transition-state theory on r2SCAN+rVV10 run on bare Ru(0001), dichlorobis(cyclopentadienyl)hafnium adsorbed, 1.01 nm² cell, gas at 10 Pa finished: log₁₀ of the equilibrium fractional surface coverage of the undissociated molecule at 250 °C, reactions excluded = 0.0